First-principles data

When K2TiOs3O12 (C2) is calculated with r²SCAN, the net magnetization is 0.06 μB/atom.
When Ca2ZnOsO6 (P21/c) is calculated with r²SCAN, the number of electrons in occupied 3d states per Zn atom is 9.9, the centroid of the occupied Zn 3d PDOS (EF = 0) is -5.50 eV, the number of electrons in occupied 5d states per Os atom is 5.1, the centroid of the occupied Os 5d PDOS (EF = 0) is -5.32 eV, the number of electrons in occupied 2p states per O atom is 5.1 and the centroid of the occupied O 2p PDOS (EF = 0) is -3.65 eV.
When Li2V3SbO8 (#166) is calculated with HSE06, the calculated band gap is 3.00 eV.
When Ag2InGeS4 (I-4) is calculated with r²SCAN, the Re(ε) at 633 nm is 6.3 and the ε″(633 nm) is 2.5.
We ran r²SCAN on Sc6MgIn5 (#71) and found that its ε″ (interband, 3 eV) is 12 and its ε″ (interband, 5 eV) is 11.
When CaNpZr2O8 (#65) is calculated with r²SCAN, the size of the spin moment per neptunium atom with spin-orbit interaction included is 0.93 Bohr magnetons.
When La2Ag4InSn3 (#115) is calculated with r²SCAN, the number of electrons in occupied 5s states per In atom is 1.3, the centroid of the occupied In 5s PDOS (EF = 0) is -5.66 eV, the number of electrons in occupied 5p states per In atom is 2.3, the centroid of the occupied In 5p PDOS (EF = 0) is -2.95 eV, the number of electrons in occupied 5s states per Sn atom is 1.4 and the centroid of the occupied Sn 5s PDOS (EF = 0) is -7.61 eV.
We ran r²SCAN on BaYIn (#129) and found that its plasma frequency ωp is 0.79 eV, its root-mean-square Fermi velocity is 2.10 ×10⁵ m/s, its product of resistivity and mean free path is 192 ×10⁻¹⁶ Ω m², its plasma frequency along the direction where it is lowest is 0.67 eV, its highest plasma frequency ωp in any direction is 0.99 eV and its ρ × λ (best axis) is 153 ×10⁻¹⁶ Ω m².